DFT (LDA) gives Mo4ReS9Te [Cm, No. 8] a magnetic moment of 0.00 μB/atom.
DFT (r2SCAN) gives a (010) film of Ba2PtAuAl4 (about 8 Å thick (on the ordered crystal's own axes), with Sn for the outermost Al) a work function of 3.72 eV.
r²SCAN+D3(BJ)-ATM gives La2Cu3Ga [Fmmm, No. 69] a formation energy per atom of -0.30 eV per atom.
DFT-PBEsol predicts that SnSi2Ge3 [C2/m, No. 12] has a G_VRH of 42.98 GPa, a VRH-averaged elastic modulus E of 106.3 GPa, a Voigt-Reuss-Hill Poisson ratio ν_VRH of 0.237, a Vickers hardness H_V from an empirical formula of 6.490 GPa, a polycrystalline longitudinal elastic wave velocity v_l of 5.208 km/s and a transverse wave speed c_T in a polycrystalline solid of 3.057 km/s.
hybrid DFT (HSE06) gives Ru substituting for Sc in wolframite-type ScNbO4 [P2/c] (1 in 4) a ΔE_sub of 7.60 eV.
DFT (r2SCAN) predicts that a neutral lead vacancy (VPb) in Pb2CdSe2Te [P-3m1, No. 164] (24-atom supercell, elemental reference states) has a formation energy of 2.22 eV.
DFT (r2SCAN) predicts that ordered KInI2.5Br0.5 [P1, No. 1] has an electron band mass of 0.39 m_0.
DFT (r2SCAN) gives a (110) slab of Ag5Cu2 [I4/mmm, No. 139] (t_film = 10.0 Å) a γ_surf of 1.12 J m⁻².
DFT-PBEsol predicts that a (100) slab of Ta2Co [I4/mcm, No. 140] (t_film = 6.1 Å) has a γ_surf of 3.25 J m⁻².
r²SCAN+SOC predicts that a (11-20) slab of La5NS4 [R-3m, No. 166] (t_film = 7.9 Å) (remark: doubtful: it includes the strain energy of another functional's geometry) has a γ_surf of 1.07 J m⁻².
DFT (LDA) predicts that a sheet of MgSn3O4 has an electron affinity of 3.03 eV.
hybrid DFT (HSE06) predicts that substitutional bismuth on the magnesium site (BiMg) in MgIn2SnAs4 [I-42m, No. 121] (site fraction 1/5) has a ΔE_sub of 2.90 eV.
rVV10 gives NbMoSe4 [Pmma, No. 51] a bulk modulus K of 47 GPa.
DFT-PBEsol gives PbBiO2F [P21/m, No. 11] an average volume per atom of 18.1 Å³ per atom.
hybrid DFT (HSE06) predicts that ZnSe [R3m, No. 160] has a formation energy per atom of -0.87 eV per atom. Measurements on ZnSe (zincblende, F-43m) find a formation enthalpy of -163.2 kJ/mol (300 K).
DFT (r2SCAN) gives YScNi2Zn [Imm2, No. 44] a density of states within about 0.2 eV of the Fermi energy of 0.614 states/eV per atom.
hybrid DFT (HSE06) predicts that a (100) film of Ca2CuFeO3S (about 8 Å thick, with manganese in place of the outermost iron) has an ionisation energy of 4.07 eV.
EAM (force field) predicts that Ti3WNi2 [P4/mmm, No. 123] (remark: doubtful: it relaxed to a cell whose proportions differ from the given one's by over 8%) has a lowest zone-centre optic mode frequency (negative when imaginary) of 103.3 1/cm.
DFT (r2SCAN) gives Sc3FeGa3Sn2 [P-62m, No. 189] an a of 6.993 angstrom and a lattice constant c of 4.070 angstrom.
BLYP gives a neutral Sc vacancy (site 3 of 3) in YScN2 [C2] (36-atom cell, from the pure elements) (remark: doubtful: it includes the strain energy of another functional's geometry) a formation energy of 8.03 eV.
MS0 predicts that Sb substituting for Sn in SnGeN2 [Ima2] (1 in 8) has a calculated largest gap near E_F of 0.551 eV and a calculated energy gap between occupied and unoccupied states of 0.000 eV.
r²SCAN+rVV10 predicts that substitutional tellurium on the bromine site (TeBr) in Pb2As3O6Br [P21/m, No. 11] (site fraction 1/4) has a M_tot per cell of 1 μ_B and a highest spin moment of any atom of 0.618 μ_B.
hybrid DFT (HSE06) predicts that In substituting for Al in Ba3AlN3 [P63/m] (1 in 6) has a calculated largest gap near E_F of 1.111 eV and a calculated energy gap between occupied and unoccupied states of 1.111 eV.
SevenNet-l3i5 (machine-learned potential) predicts that Mo2Ru4CuAl [R-3m, No. 166] has an average volume per atom of 14.2 Å³ per atom.